Calculated properties

Formula & Symmetry & System & Method & Remark & Result \\
\hline
WMoSSe$_3$ & P3m1 & neutral sulfur-site vacancy (next to 3 Mo), supercell size: 36 atoms, reference: pure elements & rev-vdW-DF2 & - & E$_{form}$ 3.42 eV \\
wurtzite CuI & - & cadmium at the copper position, 1 of 18 replaced & DFT (PBEsol) & - & unit-cell parameter a 4.222 Å; c lattice constant 6.995 Å; average nearest-neighbor distance at the 4-coordinate dopant site 2.960 Å; per-atom volume change ΔV/V$_0$ 2.777 % \\
Zr$_2$CN & P4/mmm & - & r2SCAN meta-GGA & - & density of states N(E) averaged over approximately E$_F$ ± 0.4 eV 0.235 states/eV per atom; polycrystalline shear modulus in the Voigt-Reuss-Hill approximation 185.4 GPa; aggregate Young's modulus Y (VRH) 445.5 GPa; enthalpy of mixing ΔH$_{mix}$ from the Fm-3m end members ZrN and ZrC -55.22 meV per atom \\
ordered Zr$_{0.5}$Ti$_{0.5}$Si & Pmn2$_1$ & - & r2SCAN meta-GGA & doubtful: it includes the strain energy of another functional's geometry & formation energy per atom -0.88 eV per atom \\